* (11-20)-oriented GaP surface [R-3m], thickness t = 7.8 Å: DFT-PBE ionization energy 5.14 eV; vs measured: GaP (F-43m): ionisation energy = 6.05 eV
* MoSSe [Pnma], two-dimensional (2D) nanosheet, 3 monolayers: r²SCAN+D3(BJ)-ATM ionization energy 5.36 eV
* (100)-oriented TaWN2 surface [Imm2], thickness t = 4.4 Å: DFT-PBE work function 4.20 eV
* ordered Ga0.375Al0.625Sb0.875As0.125 [P1]: TPSS hole mass (harmonic mean over directions) 0.116 m_e